Crystal & Symmetry & Theory & ΔE$_{f}$ [eV atom⁻¹] \\
\hline
Th$_{7}$P$_{8}$ & Fm-3m & r2SCAN & -1.58 \\